Calculated properties

bare Cu(111), Si atom (bonded to 3 O and C) of intact adsorbed SiPh(OMe)3, coverage 0.67 per nm² by r2SCAN+rVV10 → shortest bond length Si-O 1.63 Å, longest bond length Si-O 1.64 Å, bond length Si-C 1.84 Å, height above the adsorbate-free surface's top heavy atom 3.0 Å